Simulation summary

We ran transition-state theory on r2SCAN+rVV10 (no better than guessing on published processes) on the initial uptake of trihydrido(trimethylamine)aluminium with no inhibitor on pristine Cu(111) against a methylated amorphous SiO2 model of SiOCH bearing 2.8 Si-CH3 and 1.4 OH groups per nm² (precursor at 10 Pa) (remark: this method missed its lab check on sticking probabilities; first steps on ideal surfaces, not a film's selectivity; one patch of a glass that a learned potential made; the slab may have a lower form; this approach missed its lab check on selectivity; uptake on Cu(111) may be too high) and found that its base-10 logarithm of the uptake rate on Cu(111) relative to SiOCH at 150 °C is 1.4, its base-10 logarithm of the uptake rate on Cu(111) relative to SiOCH at 250 °C is 2.1 and its base-10 logarithm of the uptake rate on Cu(111) relative to SiOCH at 350 °C is 2.5.